Within DD-r2SCANH, FHLa2Se2 [P-6m2] is found to have a calculated band gap of 3.08 eV.